crystal  space group  case  functional  remark  calculated band gap [eV]
Sr2MgAg  P4mm  -  r2SCAN+SOC  -  0.00
InB3P4  Cm  -  r2SCAN  -  0.00
RhCuAl4  R-3m  -  r2SCAN  -  0.00
TiCr2  Fd-3m  +1.5% biaxial strain in the (001) plane  HSEsol  -  0.00
CuBC4N4  P-43m  -4.5% uniaxial strain along [001]  HSE06  -  4.74
CsSrTlI6  P312  -  TASK  -  1.54
TiNbC2  R3m  -  HSE12s+SOC  -  0.00
HfNi6Al  P4/mmm  -  r2SCAN+SOC  -  0.00
Ba2Cu2CoO2Se2  I4/mmm  -  SCAN+rVV10  -  0.00
BeAl2Te3Se  P1  -1.5% uniaxial strain along [100]  HISS  -  2.69
Ta3Nb3Mo2WMn3  Imm2  -  r2SCAN  -  0.00
InAl2  C2/m  -  HSE06  doubtful: it relaxed to a cell whose proportions differ from the given one's by over 8%  0.00